First-principles data

With hybrid DFT (HSE06), we obtain for a sheet of WO2Cl2 an electron affinity (EA) of 5.83 eV. Calculations on the (010) face of anticotunnite dilithium sulfide (film 5.6 angstroms in thickness) with hybrid DFT (HSE06) yield an electron affinity (EA) of 1.82 eV. With DFT (LDA), we obtain for the (11-20) face of potassium bisulfide (R3m, No. 160) (film 4.9 angstroms in thickness) an electron affinity (EA) of 2.19 eV. With sX-LDA, we obtain for a free-standing 2D crystal of TiHf2S5Se an electron affinity (EA) of 5.51 eV. With DFT (r2SCAN), we obtain for a sheet of HfTiS2Se2 (P2/m) (2 layers) an electron affinity (EA) of 5.64 eV. Calculations on the (001) surface of CsBH4 (F-43m) (10.8 Å film) with DFT (LDA) yield an electron affinity (EA) of 1.32 eV. Calculations on the (100) face of GaRb4I5 (I4, No. 79) (film 22.5 angstroms in thickness) with WC yield an electron affinity (EA) of 1.68 eV. Calculations on the (100) face of Pb3SSeTe (C2/m, No. 12) (film 19.5 angstroms in thickness) with DFT (r2SCAN) yield an electron affinity (EA) of 3.86 eV. Calculations on the (010) surface of TiTaAl2C4 (C2/m) (6.2 Å film) with DFT (r2SCAN) yield an electron affinity (EA) of 4.83 eV. Calculations on the (100) surface of ScIn3GaN5 (Imm2) (5.2 Å film) with HISS (remark: doubtful: the cells may differ in a second way, such as a distortion that only some of them made, so their differences needn't come from the stated change) yield an electron affinity (EA) of 4.12 eV. Calculations on the (010) face of ScSbTe3 (Pnma, No. 62) (film 8.4 angstroms in thickness) with WC yield an electron affinity (EA) of 4.16 eV. Calculations on iodine on the bromine site (next to 3 Mn) in a sheet of Mn2PbBr6 (1 in every 18 substituted) with BEEF-vdW yield an electron affinity (EA) of 4.57 eV. With r2SCAN+D3(BJ), we obtain for the (11-20) surface of InGa2BAs4 (R3m) (3.9 Å film) an electron affinity (EA) of 3.65 eV. With HSE12, we obtain for the (11-20) face of PtBaTe (P6_3/mmc, No. 194) (film 4.6 angstroms in thickness) an electron affinity (EA) of 2.49 eV. Calculations on a slab model of the (010) surface of BiTlRbCs (~9 Å thick, indexed on the ordered crystal's axes, outermost Rb replaced by Na) with HISS+SOC yield an electron affinity (EA) of 1.97 eV. With OFR2, we obtain for the (100) face of ZnLiKO2 (C2/m, No. 12) (film 9.3 angstroms in thickness) an electron affinity (EA) of 1.15 eV. With hybrid DFT (HSE06), we obtain for the (11-20) face of Cd2MgSTe2 (P3m1, No. 156) (film 6.6 angstroms in thickness) an electron affinity (EA) of 3.49 eV. Calculations on V substituting for Pt (next to 3 Se and 3 Te) in a sheet of Pt3Se4Te2 (1 in 9) with PBEsol+SOC (remark: doubtful) yield an electron affinity (EA) of 4.67 eV. Calculations on the (11-20) face of HgBeS2 (R3m, No. 160) (film 5.6 angstroms in thickness) with DFT (PBEsol) yield an electron affinity (EA) of 4.21 eV. Calculations on the (001) face of AlWO4 (P2_1/c, No. 14) (film 10.0 angstroms in thickness) with HISS (remark: doubtful) yield an electron affinity (EA) of 4.46 eV. With HISS, we obtain for the (100) face of ordered Mg0.25Zn0.75O (I4/mmm, No. 139) (film 8.5 angstroms in thickness) an electron affinity (EA) of 2.50 eV. With DFT (PBEsol), we obtain for the (010) face of OsCsNO3 (Pnma, No. 62) (film 10.9 angstroms in thickness) an electron affinity (EA) of 4.10 eV. Calculations on the (100) face of sodium trifluorocuprate (Pnma, No. 62) (film 8.3 angstroms in thickness) with r2SCAN+D3(BJ) yield an electron affinity (EA) of 5.59 eV. With DFT (PBEsol), we obtain for the (11-20) face of ordered Hg0.5Zn0.5S (R3m, No. 160) (film 7.9 angstroms in thickness) an electron affinity (EA) of 4.47 eV. Calculations on a slab model of the (110) surface of ZnCd2Se3 (thickness ≈ 8 Å, indexed as {21-30} in the underlying hexagonal cell, S substituted for the outermost Se) with DFT (r2SCAN) yield an electron affinity (EA) of 3.95 eV. With DFT (r2SCAN), we obtain for the (001) face of ScYN2 (I4_1/amd, No. 141) (film 9.3 angstroms in thickness) an electron affinity (EA) of 2.76 eV. Calculations on the (110) face of HgGeSb2 (I-42d, No. 122) (film 11.2 angstroms in thickness) with hybrid DFT (HSE06) yield an electron affinity (EA) of 4.27 eV. Calculations on a slab model of the (001) surface of ScSe2 (roughly 10 angstroms thick) with DFT (LDA) yield an electron affinity (EA) of 4.56 eV. With rev-vdW-DF2, we obtain for the (010) face of AuBaSbSe3 (P2_1/m, No. 11) (film 8.1 angstroms in thickness) an electron affinity (EA) of 4.00 eV. Calculations on sulfur on the chlorine site (site 3 of 3) in a sheet of VNICl3 (dopant: S, 5.56%) with DFT (LDA) (remark: doubtful) yield an electron affinity (EA) of 6.08 eV. With HISS, we obtain for the (010) face of Cd3Se2Te (Imm2, No. 44) (film 13.2 angstroms in thickness) an electron affinity (EA) of 4.06 eV. With r2SCAN+D3(BJ), we obtain for a sheet of SnTeS4 (C2/m) (1 layer) an electron affinity (EA) of 5.09 eV.